Compound	Symmetry	Theory	Remark	E_mix (ref. Ba₂BiSbO₆ and Sr₂BiSbO₆, both C2/m) [meV/atom]
BaSrBiSbO₆	Cm, No. 8	DFT (r2SCAN)	doubtful: the cell and its end members may not have kept one structure	8.427